First-principles data

When Ag3 Li1 Pd2 Y6 (I4mm) is calculated with r²SCAN, the DOS near E_F (about ±0.4 eV) is 0.687 states/eV per atom, the highest zone-center phonon frequency of the computed cell is 330.1 1/cm and the excess enthalpy over a mechanical mixture of P4/mmm Y3PdAg2 and P4/mmm Y3PdLi2 is -12.81 meV/atom.
We ran OFR2 on Al1 B8 Mg3 (P6/mmm) and found that its DOS near E_F (about ±0.4 eV) is 0.179 states/eV per atom.
When Al2 In1 Y6 Zn3 (Immm) is calculated with PBEsol, the DOS near E_F (about ±0.4 eV) is 0.641 states/eV per atom, the Hill-averaged shear modulus G_H is 40.01 GPa, the Hill-averaged Young's modulus is 100.2 GPa, the Poisson's ratio ν_H in the Hill approximation is 0.253, the longitudinal sound velocity v_l (polycrystalline) is 4.715 km/s and the transverse acoustic velocity v_T in polycrystalline form is 2.712 km/s.
We ran SCAN on C1 N2 V3 (Ima2) (fixed Ta3CN2 cell) and found that its DOS near E_F (about ±0.4 eV) is 0.386 states/eV per atom.
When Al2 Ca2 Ga4 Mg1 Zn1 (C222) is calculated with PBEsol, the DOS near E_F (about ±0.4 eV) is 0.250 states/eV per atom, the Hill-averaged shear modulus G_H is 45.71 GPa, the Hill-averaged Young's modulus is 110.0 GPa, the highest zone-center phonon frequency of the computed cell is 319.4 1/cm, the excess enthalpy over a mechanical mixture of I-4m2 CaMgGa2Al and I-4m2 CaZnGa2Al is 5.641 meV/atom and the Poisson's ratio ν_H in the Hill approximation is 0.203.
When W2Ni (I4/mcm) is calculated with optB86b-vdW, the DOS near E_F (about ±0.4 eV) is 0.944 states/eV per atom.
When ordered Zr0.5Ti0.5B2 (P6/mmm) (1/1 SL) is calculated with LDA, the DOS near E_F (about ±0.4 eV) is 0.125 states/eV per atom.
We ran HSE06 on Co1 Cu4 Ni1 (P2/m) and found that its DOS near E_F (about ±0.4 eV) is 0.274 states/eV per atom, its spin polarisation near the Fermi level is -19.19 % and its largest on-site spin moment is 2.274 μ_B.
When paramontroseite vanadium dioxide is calculated with r²SCAN, the DOS near E_F (about ±0.4 eV) is 0.415 states/eV per atom, the spin polarisation near the Fermi level is 99.93 % and the largest on-site spin moment is 0.921 μ_B.
When C2 Ge6 Si7 Sn1 (Imm2) is calculated with PBEsol, the DOS near E_F (about ±0.4 eV) is 0.228 states/eV per atom.
When Ag2 Au2 La1 (Immm) is calculated with r2SCAN+SOC, the DOS near E_F (about ±0.4 eV) is 0.407 states/eV per atom.
We ran r2SCAN+SOC on IrPt3Rh4 (R-3m) and found that its DOS near E_F (about ±0.4 eV) is 1.386 states/eV per atom and its excess enthalpy over a mechanical mixture of R-3m IrRh and R-3m PtRh is 22.27 meV/atom.
We ran r²SCAN on Al1 Si2 Y2 (C2/m) and found that its DOS near E_F (about ±0.4 eV) is 0.433 states/eV per atom.
When Sr2Ag2PSb (Amm2) is calculated with MS-B86bl, the DOS near E_F (about ±0.4 eV) is 0.088 states/eV per atom.
We ran HSE06 on ordered In0.5Ga0.5S (I4/mcm) and found that its DOS near E_F (about ±0.4 eV) is 0.072 states/eV per atom.
When Ge2SnTe2S2 (Cm) is calculated with PBEsol, the DOS near E_F (about ±0.4 eV) is 0.366 states/eV per atom, the Hill-averaged shear modulus G_H is 15.13 GPa, the Hill-averaged Young's modulus is 40.43 GPa, the highest zone-center phonon frequency of the computed cell is 254.9 1/cm, the excess enthalpy over a mechanical mixture of C2/m Ge2SnTe4 and C2/m Ge2SnS4 is 21.07 meV/atom and the Poisson's ratio ν_H in the Hill approximation is 0.336.
We ran LDA on As1 Bi2 Sb1 Y4 (Cmmm) and found that its DOS near E_F (about ±0.4 eV) is 0.167 states/eV per atom and its excess enthalpy over a mechanical mixture of Cmmm Y4AsSb3 and Cmmm Y4AsBi3 is 10.64 meV/atom.
We ran HSE06 on Cd1 Mg1 Zn2 Zr2 (Imma) and found that its DOS near E_F (about ±0.4 eV) is 0.438 states/eV per atom and its excess enthalpy over a mechanical mixture of P4/nmm MgZrZn and P4/nmm CdZrZn is -21.17 meV/atom.
When SrRu2GeAs (I4mm) is calculated with HSE06, the DOS near E_F (about ±0.4 eV) is 0.346 states/eV per atom.
We ran PBEsol on ordered PbGe0.5Sn0.5 (R-3m) and found that its DOS near E_F (about ±0.4 eV) is 0.227 states/eV per atom.
We ran r2SCAN+rVV10 on Hf1 Ni2 Si8 Ti1 (P2/m) and found that its DOS near E_F (about ±0.4 eV) is 0.329 states/eV per atom and its excess enthalpy over a mechanical mixture of R-3m TiNiSi4 and R-3m HfNiSi4 is 6.350 meV/atom.
When MoTa4NbC6 (P3m1) is calculated with rSCAN, the DOS near E_F (about ±0.4 eV) is 0.370 states/eV per atom.
When Ba1 Cd2 Ge2 (Fmmm) is calculated with PBEsol+D3, the DOS near E_F (about ±0.4 eV) is 0.318 states/eV per atom.
We ran PBEsol on As1 Ga3 N2 (P3m1) (-2% isotropic strain within the (10-10) plane) and found that its DOS near E_F (about ±0.4 eV) is 0.118 states/eV per atom, its E(ε) − E(0) is 7.356 meV/atom and its direction-averaged in-plane stress σ_ip (positive for tension) is -4.462 GPa.